First-principles data

CoPtAs (P4/nmm) by r2SCAN-L -> density of states within about 0.2 eV of the Fermi energy 0.293 states/eV per atom
La3RhTe2 (I4/mmm) by AM05 -> density of states within about 0.2 eV of the Fermi energy 0.791 states/eV per atom
dizirconium silicide (I4/mcm), under uniaxial strain of -0.75% in the [001] direction by LAK -> density of states within about 0.2 eV of the Fermi energy 0.412 states/eV per atom
SiGe2C (P3m1) by LDA -> density of states within about 0.2 eV of the Fermi energy 0.271 states/eV per atom
Ba2Au4Zn3Ga (P-4m2), +4.5% biaxial strain in the (001) plane by HSE06 -> density of states within about 0.2 eV of the Fermi energy 0.267 states/eV per atom
Sc3CuPd (P2/m) by HSE06 -> density of states within about 0.2 eV of the Fermi energy 0.623 states/eV per atom
Pb2Si2CGe3 (Cmm2), same cell size and shape as Sn2Si2CGe3 by r2SCAN -> density of states within about 0.2 eV of the Fermi energy 0.221 states/eV per atom
Ge2Te (Cmcm), same cell size and shape as Si2Te by LDA -> density of states within about 0.2 eV of the Fermi energy 0.251 states/eV per atom